crystal & symmetry & theory & result \\
\hline
orthorhombic Rb2Po2O5 & Imm2 & HSE06 with spin-orbit coupling & Rashba spin-orbit coupling parameter at the top of the valence band in HSE06 2.66 eV Å; overall single-axis fraction of the CBM spin texture (HSE06) 84 %; HSE06+SOC band gap indirectness (E_dir − E_g) 0.04 eV; overall single-axis fraction of the VBM spin texture (HSE06) 57 %; valley splitting energy at the top of the valence band with the HSE06 hybrid functional 0.000 meV \\
In2Se2S & Cc & r²SCAN+rVV10 & calculated Kane energy E_P of the lowest direct interband transition 2.04 eV; calculated energy of the absorption threshold above the fundamental gap 0.10 eV \\
tetragonal SnZr2Sb3 & P-4m2 & DFT-PBEsol & resistivity ρ at 300 K 35.8 micro-ohm cm \\
rhombohedral Ca2Li2S3 & R-3m & r²SCAN+rVV10 & ΔH_f -2.06 eV per atom \\
orthorhombic Pb3O5C & Pnma & DFT-HSE06 & calculated electronic band gap 3.32 eV \\
trigonal Pt3O11N2 & P312 & r²SCAN+D4 & atomic volume 13.7 Å3/atom \\
hexagonal PdMo4P5 & P6_3/mmc & DFT-PBEsol & magnetization M 0.00 μB per atom \\
orthorhombic ThYB2N2 & Amm2 & DFT-PBEsol & phonon-limited resistivity along the most conductive direction at room temperature 5.79 micro-ohm cm; resistivity anisotropy ρ_max/ρ_min 13.09; ρ_ph(77 K) from Ziman's resistivity formula 0.55 micro-ohm cm; temperature coefficient of the phonon-limited resistivity at room temperature 0.51 % per K; electron mean free time in the Drude model at room temperature 21.5 fs; plasma frequency (PBEsol) 4.92 eV \\